First-principles data

1. ZrAu6Zn in C2/m: DFT-r2SCAN Zr 4d orbital occupancy per atom 3.1, DOS-weighted average of E − E_F over occupied Zr 4d states -3.13 eV, Au 5d orbital occupancy per atom 9.7, DOS-weighted average of E − E_F over occupied Au 5d states -4.84 eV, Zn 3d orbital occupancy per atom 10, DOS-weighted average of E − E_F over occupied Zn 3d states -7.66 eV